Simulation summary

We ran DFT (PBE) on the MnCoNi2 (110) surface (Pmmm, #47) (thickness t = 6.2 Å) and found that its largest local spin magnetic moment μ_spin is 3.679 Bohr magnetons. We ran r2SCAN meta-GGA on KFeCl4 (P21/c, #14) and found that its largest local spin magnetic moment μ_spin is 3.906 Bohr magnetons.